DFT results

[DFT-r2SCAN] F-passivated 2×1 Si(100) surface with each dimer atom capped by a single F, one impact of a neutral 5 eV H atom, incident along the normal, aimed at a point 0.1 Å from the highest Si atom, on a line that passes 0.59 Å from F 1.5 Å above the top and 0.10 Å from Si at the top, slab at 0 K, at the moment of the greatest force on the projectile (remark: not checked against measurements; one trajectory, not a mean): potential energy referenced to the undisturbed surface and a distant projectile = 3.27 eV
[harmonic transition-state theory on RPBE//rev-vdW-DF2] CH₃OH* dissociating into CH₃O* and H* on Mo (110) precovered with 1.1 methylbenzene per square nanometre, 1.75 nm² cell (remark: any barrier to entering the layer is left out): log10 of the probability of reaction per impinging gas molecule at 300 °C, provided the layer does not block it = -4.6
[rev-vdW-DF2] Al(Me-amd)(CH₃)₂ adsorbed on Al-terminated Ni₂Al₃(10-11), Me-amd: N,N'-dimethylacetamidinate: ZPE change on adsorption = 0.03 eV, net charge of the adsorbed species by Bader analysis = -1.68 e, adsorption-induced work function shift Δφ for a surface area of 1.21 nm² per adsorbate = -0.13 eV, upper end of the adsorbate's harmonic vibrational spectrum = 3007 cm⁻¹
[HSE06 on r²SCAN geometries] amorphous oxide of Ga and Zn in the atomic ratio 5:1, O atom (bonded to 3 Ga; 3.60 Å from the defect) at an O vacancy (charge 0; the missing O was bonded to 3 Ga and 1 Zn; nearest metals Ga at 1.6 Å, Ga at 1.8 Å, Ga at 2.1 Å, Zn at 2.7 Å and Ga at 3.5 Å) (remark: such values missed their lab check; a learned potential made the glass): oxygen-17 quadrupolar coupling C_Q = 5.98 MHz
[r²SCAN+rVV10] β-Si3N4(0001) with 6.0 NH2 and 6.0 NH per nm², band of the free N-H stretch of hydrogen-bonded NH2 bonded to Si (one mode per cell) at the reacting site after the step N-HfCl2(NH2)* + NH3 → N-HfCl(NH2)2* + HCl (earlier: HfCl4 binds at N-H and loses Cl as HCl, then NH3 replaces the grafted group's Cl with NH2, releasing HCl), 1.5 nm² cell (remark: such values missed their lab check in r2SCAN+rVV10; the product may have lower forms; rough for a hydrogen-bonded group): fundamental frequency in the Morse oscillator model = 3391 cm⁻¹
[DFT-r2SCAN] Ta (Im-3m), unsupported (111) film with a thickness of 2.96 nm, made, 31 atomic layers (remark: magnetic here, unlike the bulk, perhaps spuriously; functionals differ widely on its moments): density of states at the Fermi level = 1.09 states/(eV atom)
[DFT-r2SCAN] rutile TiO₂, technetium incorporated on the titanium sublattice, net spin 3 μB at charge 0 and 2 μB at charge -1 (remark: one charge would lose its carrier to a band; depends on the cell's size; such values missed their lab check): reorganization energy in charge state 0, from the optimized geometry of charge state -1 = 0.73 eV, Huang–Rhys factor on the q = 0 potential energy surface, starting from the q = -1 structure = 17, effective phonon energy at charge 0, 0/-1 configuration coordinate = 32 meV, effective phonon energy at charge -1, 0/-1 configuration coordinate = 26 meV
[r²SCAN+rVV10//rev-vdW-DF2] H₂ adsorbed on θ-CuAl₂(101) (Al/Cu-terminated) (remark: the same calculation in rev-vdW-DF2 missed its lab check): adsorption energy (negative values indicate binding) = -0.04 eV
[DFT-HSE06] a Si dangling bond (backed by three Si) near the interface of Al2O3 on Si(001), 0.9 Å into the Si from interface 1, the upper (001) face of Si against Al2O3, total charge 0, reaction: Si-H + NH3 → Si-NH2 + H2 (remark: one path at one site in one model; an end point may not be fully relaxed; the path dips below its start; not checked against measurements): reactant-state energy measured from the neutral passivated site and a gas-phase NH₃ molecule at infinite separation = 0.96 eV
[RPBE at r²SCAN's lattice] cubic CdTe, hydrogen–hydrogen defect pair (Hᵢ–Hᵢ), charge 0, D2d symmetry, local vibrational mode: the highest of 5, mainly a stretch of H-H: harmonic frequency calculated in the 64-atom host supercell with one k-point = 4213 cm⁻¹
[r²SCAN+rVV10//rev-vdW-DF2] SiHCl3 adsorbed on Si-terminated C54-TiSi2(111) precovered with 10.3 Cl per nm², 1.36 nm² cell (remark: the same calculation in rev-vdW-DF2 missed its lab check on clean surfaces; the surface itself rearranges; the layer rearranges into a lower form than its reference; the layer has a lower arrangement that the search missed; may include a further rebuilding of the surface): adsorption energy (negative values indicate binding) = -0.41 eV
[PBE0-D3(BJ)/SMD//B3LYP-D4 with no outer waters and a literature proton hydration energy] acid–base equilibrium [Zn(C₂H₃N₃)₂(H₂O)₄]²⁺ ⇌ H⁺ + [Zn(C₂H₂N₃)(C₂H₃N₃)(H₂O)₄]⁺ in aqueous medium, ligand, in any protonation state: 1,2,4-triazole (remark: the same calculation in ωB97M-V/SMD missed its lab check; the method's mean absolute error on like measurements is 4.1 log units): ionisation constant pKa at 25 °C = 6.8